DFT results

Q: What does rev-vdW-DF2 give for a neutral S_{Se} center in SbTaS₂Se₂ (space group P6̄m2) (24-site supercell, all Δμ = 0 relative to the elemental phases) (remark: doubtful: it includes the strain energy of another functional's geometry)?
A: The E_form is -0.65 eV.

Q: What does MACE-MPA-0 (machine-learned potential) give for a neutral Sn_{Pb} center in SnPb₂SiGe₄ (space group Amm2) (32-site supercell, all Δμ = 0 relative to the elemental phases)?
A: The E_form is -0.47 eV.

Task: estimate the PET-OMat-S (machine-learned potential) result for a neutral Si_{Ge} center (next to 4 Ge) in Ge₂Si (space group Pmn2₁) (supercell of 24 atoms, under germanium-rich conditions).
Answer: E_form -0.01 eV

Q: What does GGA-PBEsol give for a neutral V_{Hf} center in t-hafnium oxide (supercell of 48 atoms, under oxygen-rich conditions) (remark: doubtful)?
A: The E_form is 6.00 eV.

Task: estimate the r2SCAN+rVV10 result for a neutral Luᵢ center in LuScSi₂O₇ (space group C2) (33-site supercell, all Δμ = 0 relative to the elemental phases) (remark: doubtful: it includes the strain energy of another functional's geometry).
Answer: E_form 3.71 eV

Q: What does r²SCAN give for a neutral V_{Cu} center (site 1 of 6) in Cu₆SeS₅ (space group P3m1) (36-site supercell, all Δμ = 0 relative to the elemental phases)?
A: The E_form is 0.54 eV.

Q: What does GGA-PBE give for a neutral O vacancy (5-fold site) in BaSrTi2O6 (space group I4mm) (30-atom cell, from the pure elements) (remark: doubtful: it includes the strain energy of another functional's geometry)?
A: The E_form is 5.41 eV.

Task: estimate the MACE-MPA-0+D3(BJ) (machine-learned potential) result for a neutral V_{In} center (site 1 of 3) in In₃GaP₄ (space group Cm) (32-site supercell, all Δμ = 0 relative to the elemental phases).
Answer: E_form 2.82 eV

Task: estimate the PW91 result for a neutral Se vacancy in Bi2O2Se (space group I4/mmm) (25-atom cell, from the pure elements) (remark: doubtful: it includes the strain energy of another functional's geometry).
Answer: E_form 2.54 eV

Task: estimate the revPBE result for a neutral V_{N} center (next to 3 Al and 3 Y) in YScAlN₃ (space group P3m1) (24-site supercell, all Δμ = 0 relative to the elemental phases) (remark: doubtful: it includes the strain energy of another functional's geometry).
Answer: E_form 2.79 eV

Q: What does SevenNet-0+D3(BJ) (machine-learned potential) give for a neutral V_{P} center in Al₂PSb (space group R3m) (28-site supercell, all Δμ = 0 relative to the elemental phases)?
A: The E_form is 2.55 eV.

Task: estimate the MACE-MPA-0 (machine-learned potential) result for a neutral Ta_{Nb} center in TaNb₂CN₂ (space group Immm) (30-site supercell, all Δμ = 0 relative to the elemental phases).
Answer: E_form -0.19 eV

Task: estimate the PET-OMat-S (machine-learned potential) result for a neutral V_{Ti} center (site 2 of 2) in BaSr₂Ti₂SnO₉ (space group P3m1) (30-site supercell, all Δμ = 0 relative to the elemental phases).
Answer: E_form 14.23 eV

Task: estimate the DFT-LDA result for a neutral V_{Al} center in Sc₃AlN₄ (space group Cmmm) (32-site supercell, all Δμ = 0 relative to the elemental phases).
Answer: E_form 7.98 eV

Q: What does rSCAN give for a neutral Baᵢ center in BaPd₂As₂ (space group P2/m) (30-site supercell, all Δμ = 0 relative to the elemental phases) (remark: doubtful: it includes the strain energy of another functional's geometry)?
A: The E_form is 2.35 eV.

Q: What does GGA-PBEsol give for a neutral O vacancy (next to 1 Si) in Zr2GeSiO8 (space group I-4) (24-atom cell, from the pure elements) (remark: doubtful: it includes the strain energy of another functional's geometry)?
A: The E_form is 5.90 eV.

Task: estimate the MACE-MPA-0 (machine-learned potential) result for a neutral Sc vacancy in ScYO3 (space group C2/m) (30-atom cell, from the pure elements).
Answer: E_form 10.35 eV

Task: estimate the DFT-LDA result for a neutral Alᵢ center in InAlSb₂ (space group P4̄m2) (32-site supercell, all Δμ = 0 relative to the elemental phases) (remark: doubtful: it includes the strain energy of another functional's geometry).
Answer: E_form 1.70 eV

Q: What does PBE+D3 give for a neutral Sᵢ center in Mg₆SeSTe₄ (space group C2/m) (36-site supercell, all Δμ = 0 relative to the elemental phases) (remark: doubtful: it includes the strain energy of another functional's geometry)?
A: The E_form is 0.58 eV.

Task: estimate the PBE+D3(BJ) result for a neutral Nb_{Mo} center (site 2 of 3) in NbMo₃S₇Se (space group P3m1) (36-site supercell, all Δμ = 0 relative to the elemental phases).
Answer: E_form -0.54 eV

Q: What does r²SCAN give for a neutral Al vacancy in zinc-blende AlAs (space group F-43m) (32-atom cell, Al-rich) (remark: doubtful: it includes the strain energy of another functional's geometry)?
A: The E_form is 4.73 eV.

Q: What does PET-OMat-S (machine-learned potential) give for a neutral V_{Si} center (site 1 of 2) in Na₂Si₂Se₅ (space group Cmcm) (36-site supercell, all Δμ = 0 relative to the elemental phases)?
A: The E_form is 2.92 eV.

Q: What does GGA-PBEsol give for a neutral Oᵢ center in Ga₂AlAs₃ (space group Cm) (30-site supercell, all Δμ = 0 relative to the elemental phases)?
A: The E_form is -1.66 eV.

Q: What does MACE-MPA-0+D3(BJ) (machine-learned potential) give for a neutral V_{Al} center (site 2 of 3) in LuAl₃O₆ (space group Cm) (30-site supercell, all Δμ = 0 relative to the elemental phases)?
A: The E_form is 11.90 eV.

Q: What does r²SCAN give for a neutral Ti-on-Al antisite in Ti3AlN4 (space group P-43m) (32-atom cell, from the pure elements)?
A: The E_form is -1.54 eV.

Task: estimate the GGA-PBE result for a neutral V_{Ti} center in fcc titanium (27-site supercell, all Δμ = 0 relative to the elemental phases).
Answer: E_form 1.95 eV
Measurements on Ti (P63/mmc) find a vacancy formation energy of 1.27 eV.

Task: estimate the PET-OMat-S (machine-learned potential) result for a neutral V_{Ge} center in HfGe₂Si₃N₈ (space group C2) (28-site supercell, all Δμ = 0 relative to the elemental phases).
Answer: E_form 5.05 eV

Task: estimate the MACE-MPA-0+D3(BJ) (machine-learned potential) result for a neutral V_{Se} center in beta-indium monoselenide (space group P6₃/mmc) (in-plane strain: +1.5% biaxial, plane: (0001), cell size: 32 atoms, μ_In at the In-rich limit).
Answer: E_form 1.51 eV

Q: What does GGA-PBEsol give for a neutral W vacancy in W2B (space group I4/mcm) (24-atom cell, W-rich)?
A: The E_form is 2.85 eV.

Task: estimate the MACE-MPA-0 (machine-learned potential) result for a neutral V_{Si} center in zinc-blende SiSn (supercell of 32 atoms, under silicon-rich conditions).
Answer: E_form 0.92 eV

Q: What does PET-MAD-S 1.6 (machine-learned potential) give for a neutral V_{C} center in CSi₃ (space group Fmm2) (supercell of 32 atoms, under carbon-rich conditions)?
A: The E_form is 0.95 eV.

Q: What does GGA-PBE give for a neutral In_{N} center in rock-salt indium nitride (space group Fm3̄m) (supercell of 32 atoms, under indium-rich conditions) (remark: doubtful: it includes the strain energy of another functional's geometry)?
A: The E_form is 8.77 eV.